[r²SCAN+rVV10] adsorbate-free Ta(110), surface Ta atom (bonded to 10 Ta, and to S of the adsorbate; level with the adsorbate-free surface's top heavy atom; one of 3 alike) beside reacted EtSH (split into C2H5S (on Ta) and H (on Ta)), coverage 0.81 × 10¹⁴ cm⁻² (remark: other products may be lower): lower end of the Ta–Ta bond-length range = 2.74 Å, maximum Ta–Ta bond length = 3.72 Å, substrate–adsorbate bond distance d(Ta–S) = 2.42 Å